DFT results

r2SCAN predicts that Ag2ZnSiSe4 (space group I-4) has an ε∞ of 7.06, a phonon contribution to the static permittivity of 2.75, a refractive index of 2.66, a birefringence of 0.059, a normal-incidence reflectance below the band gap of 0.205 and an electronic polarizability volume of 30.8 Å³ per formula unit.
r²SCAN with spin–orbit coupling gives CB electrons in TbCs3F6 (space group No. 225) a thermopower S with 1e+18 carriers/cm³ at 600 K of -490 uV/K, a thermopower S with 1e+19 carriers/cm³ at 600 K of -294 uV/K and a thermopower S with 1e+20 carriers/cm³ at 600 K of -121 uV/K.
r2SCAN predicts that Al8Fe4Sc (space group No. 139) has a percentage lattice strain Δa/a at 1% volume dilatation of 0.32 and a percent c-axis strain at 1% volumetric strain of 0.35.
r²SCAN+rVV10 gives BaN (space group No. 12) a calculated electronic band gap of 0.7 eV.
r²SCAN+U predicts that majindeite (Mo3Mg2O8) (at 600 K) has a phononic part of the thermal conductivity for heat flow along the crystallographic a axis of 10 W m⁻¹ K⁻¹, a κph ∥ b of 10 W m⁻¹ K⁻¹ and a κL,c of 5.4 W m⁻¹ K⁻¹.
r²SCAN+rVV10 predicts that VSc2Te4 (space group No. 8) (at 300 K) has a phononic part of the thermal conductivity for heat flow along the crystallographic a axis of 3.6 W m⁻¹ K⁻¹, a κph ∥ b of 5.5 W m⁻¹ K⁻¹ and a κL,c of 3.4 W m⁻¹ K⁻¹.
HSE06 with spin–orbit coupling gives Ca3SiO (space group Pm-3m) a carrier concentration n = p in the undoped material at 300 K of 6.6e+14 cm⁻³, a carrier concentration n = p in the undoped material at 600 K of 1.9e+17 cm⁻³ and a carrier concentration n = p in the undoped material at 900 K of 1.8e+18 cm⁻³.
r2SCAN predicts that AgBO2 (space group No. 122) (remark: signs depend on the cell's orientation) has an ionic contribution to the electro-optic coefficient r63 of 1.11 pm/V and an ionic contribution to the electro-optic coefficient r41 of 0.48 pm/V.